Calculated properties

When a Co-for-Nb substitution in A15 triniobium aluminide (space group Pm-3n) (sublattice concentration 1/24) is calculated with HSE06, the substitutional energy is 0.69 eV. When Ge substituting for Al (site 3 of 4) in CdAl4As4S (space group R3m) (1 in 16) is calculated with HSE06 (remark: doubtful: it includes the strain energy of another functional's geometry), the substitutional energy is 2.00 eV. We ran r2SCAN+SOC on Ta2MoZn (space group P4/mmm) and found that its near-Fermi-level density of states (DOS, window half-width ≈ 0.4 eV) is 0.443 states/eV per atom. We ran PBEsol on a Te-for-Se substitution in hafnium cobalt selenide (Hf6CoSe2) (space group P31m) (sublattice concentration 1/6) and found that its substitutional energy is 0.85 eV. When HfAu intermetallic (space group Pmma) is calculated with HISS (remark: doubtful: it relaxed to a cell whose proportions differ from the given one's by over 8%), the near-Fermi-level density of states (DOS, window half-width ≈ 0.4 eV) is 0.728 states/eV per atom. We ran HSE06+D3 on an isolated sheet of ordered Sn0.5Ge0.5Se2 (space group C2/c) (layer number N = 1) and found that its mean nearest-neighbor separation is 2.578 Å, its z_max − z_min of the atomic positions is 3.087 Å, its a-axis lattice constant is 6.389 Å and its unit-cell edge length b is 7.409 Å. When a Sb-for-Sn substitution in Y5Sn3 intermetallic (space group P63/mcm) (sublattice concentration 1/12) is calculated with PBEsol, the near-Fermi-level density of states (DOS, window half-width ≈ 0.4 eV) is 0.719 states/eV per atom. When Ir4Cu3Ni intermetallic (space group Fmm2) is calculated with r2SCAN, the mean interatomic distance between copper and its 12 nearest neighbouring atoms is 2.643 Å. We ran optB88-vdW on the (11-20) face of strontium indium aluminum germanide (SrInAlGe2) (space group P3m1) (8.7 Å thick layer) and found that its EA is 3.67 eV. We ran LDA on Cd substituting for Ir in Ca4IrO6 (space group R-3c) (1 in 4) (remark: doubtful: it includes the strain energy of another functional's geometry) and found that its substitutional energy is 1.34 eV. When the (110) face of ordered AlP0.5Sb0.5 (space group I-42d) (8.2 Å thick layer) is calculated with HSE06, the calculated bandgap energy is 1.59 eV. When Ti2ZnAl intermetallic (space group P4/mmm) is calculated with WC, the near-Fermi-level density of states (DOS, window half-width ≈ 0.4 eV) is 0.948 states/eV per atom. When a neutral vacancy on the La sublattice in magnesium lanthanum silicide (MgLa2Si2) (space group P4/mbm) (30-atom supercell) is calculated with OFR2, the near-Fermi-level density of states (DOS, window half-width ≈ 0.4 eV) is 0.539 states/eV per atom. When the (100) surface of Zn2GaNO2 (space group Cmc21) (14.4 Å film) is calculated with PBEsol, the specific surface energy is 0.86 J/m². We ran HSE06 on the (10-10) surface of LaScP2 (space group R-3m) (11.5 Å film) and found that its vacuum work function is 2.96 eV. When the (100) face of ScAsTe (space group P4/nmm) (5.8 Å thick layer) is calculated with HSE12s+SOC (remark: doubtful: this k-mesh is coarse for a metal), the vacuum work function is 4.80 eV. When a neutral Mg vacancy (4-fold site) in Mg4PdBi (space group C2/c) (24-atom cell) is calculated with r2SCAN, the near-Fermi-level density of states (DOS, window half-width ≈ 0.4 eV) is 0.329 states/eV per atom. We ran HISS on the (001) face of titanium zinc nitride (Ti3Zn2N) (space group P4132) (10.1 Å thick layer) and found that its vacuum work function is 3.70 eV. We ran HSEsol on the (110) surface of BaScAuTe3 (space group P21/m) (11.5 Å film) (remark: doubtful: it includes the strain energy of another functional's geometry) and found that its specific surface energy is 0.42 J/m². When NbMo2ReTe8 (space group Pmm2) is calculated with DD-RSH-CAM, the calculated widest gap in the density of states around EF is 0.942 eV and the calculated gap between the highest occupied and lowest unoccupied levels is 0.942 eV. When Au2AsPO8 (space group C2) is calculated with PBEsol, the bulk modulus B0 is 28 GPa. We ran TM on manganese cadmium aluminum oxide (MnCdAl4O8) (space group F-43m) and found that its electron effective mass m* is 0.33 m0. When CaSb2O4 (space group C2/m) is calculated with r2SCAN+D3(BJ), the electron effective mass m* is 0.91 m0. We ran PBEsol on a neutral vacancy on the C sublattice (site 4 of 4) in ordered Ta0.625Nb0.375C (space group P4/mmm) (32-atom supercell) and found that its near-Fermi-level density of states (DOS, window half-width ≈ 0.4 eV) is 0.356 states/eV per atom.